Simulation summary

According to r2SCAN meta-GGA, wurtzite AlN co-doped with Ca (8.33% of cation sites) and Si (8.33% of cation sites) ((0001) thin film under +2% biaxial strain, one quasirandom Al40Ca4Si4N48 supercell) (remark: the same calculation in r2SCAN+rVV10 missed its lab check) has an in-plane optical dielectric constant (perpendicular to c) of 4.39 and a high-frequency relative permittivity ε∞ along c of 4.52.
According to HSE06 hybrid DFT, wurtzite AlN co-doped with B (12.5% of cation sites) and Y (12.5% of cation sites) (fully relaxed, single Al36B6Y6N48 SQS) (remark: the same calculation in r2SCAN+rVV10 missed its lab check) has an in-plane optical dielectric constant (perpendicular to c) of 4.56 and a high-frequency relative permittivity ε∞ along c of 4.66.